Calculations on Pca2₁ ZrO$_2$ with 3.12% Zn on cation sites, compensated by vacancies on 1.56% of O sites ((111) film at 0% biaxial strain, one quasi-random Zr31ZnO63 cell) with r2SCAN+rVV10 yield a mean atomic charge of Zn from Bader analysis of 1.36 e, a mean atomic charge of Zr from Bader analysis of 2.69 e and a mean atomic charge of O from Bader analysis of -1.34 e.